At the PW6B95-D3(BJ)//ωB97X-D3(BJ) level, OsO4 + NH3 → OsO3(NH2)(OH) (addition, gas phase) (remark: not checked against measurements) shows a heat of reaction ΔH at 298 K of 73.6 kJ mol⁻¹.
At the LAK + Boltzmann transport with a constant mean free path level, Ba5Ga5Sn (P-6m2, hexagonal) (crystal structure from r2SCAN) (remark: the same calculation in r2SCAN missed its lab check; may not be converged) shows an initial slope dρ_H/dB of the ordinary Hall resistivity for B ∥ a at 295 K (negative if electron-like) of 15.4 ×10⁻¹⁰ m³/C, a low-field ordinary RH (295 K, H ∥ c) of -4.09 ×10⁻¹⁰ m³/C and a low-field ordinary Hall constant at 295 K, averaged over field directions (positive if hole-like) of 8.87 ×10⁻¹⁰ m³/C.
At the LAK level, NbRh (P2/m, monoclinic) (remark: not checked against measurements; the lattice has imaginary phonons at 295 K in one or more functionals) shows a Sharvin conductance per unit area through the (111) plane of 1.03 ×10¹⁵ S/m² and a ballistic conductance per area, mean over all planes of 0.956 ×10¹⁵ S/m².
At the HSE06 level, NaAlGe (P4/nmm, tetragonal) (crystal structure from r2SCAN) shows a Sharvin conductance per unit area through the (001) plane of 0.0159 ×10¹⁵ S/m², a Sharvin conductance per unit area through the (100) plane of 0.0778 ×10¹⁵ S/m², a Sharvin conductance per unit area through the (110) plane of 0.0872 ×10¹⁵ S/m², a Sharvin conductance per unit area through the (101) plane of 0.0699 ×10¹⁵ S/m² and a Sharvin conductance per unit area through the (111) plane of 0.0814 ×10¹⁵ S/m².
At the RPBE//rev-vdW-DF2 level, Al(N(CH3)2) adsorbed on Al/Ni-terminated NiAl(110) precovered with 6.4 O per nm² (surface cell area 0.94 nm²) (remark: the same calculation in rev-vdW-DF2 missed its lab check on clean surfaces; the search may have missed a lower arrangement of the layer) shows an E_f (vs. Al(s), CH4(g), NH3(g), H2(g)) of 0.82 eV and an adsorption energy relative to that on the clean surface (positive = destabilized) of -0.60 eV.
According to DD-RSH-CAM, Ge-site Mn in ordered Ge0.25Si0.75 (P-4m2, tetragonal) (chemically ordered alloy) (remark: less sure for a partly filled d or f shell; this method missed its lab check) has a transition level ε(0/−) measured from the VBM of 0.48 eV and a transition level ε(0/−) measured down from the CBM of 0.41 eV.
At the r2SCAN+rVV10 on rev-vdW-DF2 geometries level, an ordered monolayer of the thiol C11H24OS (R-SH → RS* + ½ H2, R = 11-hydroxyundecyl) on clean Cu(111) (areal density 5.21 nm⁻², 2-molecule supercell) (remark: not checked against measurements; without the metal adatoms that real thiolates bind) shows an energy of reaction per attached molecule starting from the unfunctionalised substrate and the gas (negative if downhill) of -2.35 eV.
According to PBEsol, the Σ9 (111)/(-1-15)[1-10] asymmetric tilt grain boundary in diamond-cubic Ge (remark: not checked against measurements) has a work of separation of the interface of 1.65 J m⁻².
According to r2SCAN + defect scattering theory, substitutional Ca in Ta (tantalum metal) (Im-3m, cubic) has a specific residual resistivity (dilute limit) of 6.02 μΩ cm per at.%.
At the r2SCAN with HSE06 band edges level, Pb-site As in Pb2ZrTiO6 (PZT 50/50) (R3m, rhombohedral) (Wyckoff 3a site with 9 O neighbours, mean distance 2.77 Å, under the most favourable growth conditions, Δμ_As = -0.07 eV and Δμ_Pb = -0.14 eV relative to the elemental phases) (remark: not checked against measurements) shows an E_f(q = +3, EF = E_VBM) of -2.16 eV, an E_f(q = +1, EF = E_VBM) of -1.44 eV and a formation energy (EF = Eg/2) of 0.50 eV.
At the HSE06 on r2SCAN geometries level, Ga-site-doped GaAs (F-43m) with 6.9×10²⁰ Si atoms per cm³ (3.12% of that sublattice) (neutral dopants in a periodic supercell, undoped r2SCAN lattice parameters, without SOC) (remark: not checked against measurements) shows a ratio of free-electron concentration to dopant concentration of 1 and a calculated undoped band-gap energy Eg0 of 1.304 eV.
According to transition-state theory on optB88-vdW//r2SCAN+rVV10, the reaction Zr(NMe2)4 → Zr(NMe2)3* + NMe2* (Zr(NMe2)4 = tetrakis(dimethylamido)zirconium) at a full inhibitor layer of acetic acid (bound by AcOH → C2H3O2* + ½ H2; 7.4 per nm²), less one molecule per cell, on clean W(110) (supercell area 1.48 nm², p_gas = 10 Pa) (remark: not checked against measurements; a higher saddle may lie on the way; from a constrained structure, not a true saddle; the inhibitors move aside, over an unknown barrier; the product can fall back, so it assumes a further step that takes 1 s; with estimated vibrations) has a log10 of the site-normalised net rate (s⁻¹) at 150 °C, parallel reactions not considered of -36.3, a log10 of the site-normalised net rate (s⁻¹) at 250 °C, parallel reactions not considered of -30.7 and a log10 of the site-normalised net rate (s⁻¹) at 350 °C, parallel reactions not considered of -28.4.
At the r2SCAN level, interstitial H in amorphous In-Ga-Zn-O with an In:Ga:Zn atomic ratio of 1:1:4 (average of (1 In, 1 Ga, 1 Zn)-coordinated O sites) (remark: a learned potential made the glass; not checked against measurements) shows an energy referenced to the average over O sites, charge +1 of -0.12 eV.
According to one-shot HSE06 on r2SCAN+rVV10 orbitals and geometries, a freestanding (100)-oriented Hf0.5Zr0.5O2 thin film 6 cation layers thick, cut from the ferroelectric orthorhombic Pca2_1 phase (polar along c, Hf and Zr ordered in alternate layers, after adsorption of 4 H2O on each face of the 26 Å² cell) (remark: not checked against measurements; some molecules are loosely bound and turn easily; sensitive to the arrangement of H) has an ionisation potential shift relative to the clean slab (measured from the bulk valence band maximum, averaged over the two faces) of -2.22 eV.
At the RPBE on rescaled rev-vdW-DF2 geometries level, a single O-for-Ta substitution 0.9 Å deep in the N-terminated ε-TaN(10-11) slab (O moves off-site on relaxation) (remark: the same calculation in rev-vdW-DF2 missed its lab check on pure metals; a host atom moved far off its site; metastable, as the impurity lies over 1 eV lower away from the site) shows a reaction energy for substituting O for Ta, consuming H2O(g) and releasing H2(g) and Ta(s) of 2.25 eV.
According to HSE06 on r2SCAN+rVV10 geometries, polar orthorhombic (Pca21) HfO2 with Ti on 25% of the cation sites (stress-free, one quasi-random Hf24Ti8O64 cell, uniform polarization reversal with the polar and spacer layers swapping roles) has a calculated bandgap energy (at the transition state) of 4.7 eV.